AgCu₅ [P4/mmm, no. 123] | EAM (force field) | elastic constant C44 56.00 GPa | Poisson's ratio (Hill average) 0.380 | longitudinal speed of sound in a polycrystal 4.035 km/s | transverse speed of sound in a polycrystal 1.778 km/s | elastic Debye temperature 253.8 K